Computed values

Calculations on cubic Nb2LaBaO6 [Fm-3m] with r²SCAN yield a V/N of 14 A^3/atom.